DFT results

compound; symmetry; system; method; remark; net spin magnetisation per cell [μ_B]; largest on-site spin moment [μ_B]
beta-Si3N4; P63/m; Sb substituting for Si, 1 in 12; PBE+D3(BJ); doubtful; 0.333; 0.052
La₂NCl₃; Ibam, No. 72; Nᵢ⁰ defect, 24-atom cell; PBEsol; -; 1; 0.262
WMoSe2Te2; P3m1; Sb substituting for W (next to 6 Se), 16.7% Sb; LDA; doubtful; 0.020; 0.006
ZrSnS₄; P-3m1, No. 164; Cl_S defect (site 2 of 4), 1 in 24; optB88-vdW; doubtful; 0.001; 0.000
ordered W₀.₅Mo₀.₅S₀.₅Se₁.₅; P3m1, No. 156; S_W⁰ defect, 24-atom cell; HSE03; doubtful; 0.500; 0.105
HfTi2VO8; Cmmm; neutral Ti vacancy, 24-atom cell; PBEsol; -; 0.001; 0.000
PtCuNi; F-43m; neutral Pt vacancy, 24-atom cell; rSCAN; -; 7.569; 1.046
ferroelectric orthorhombic HfO₂; -; N_O defect (3-fold site), 12.5% N; AM05; -; 1; 0.597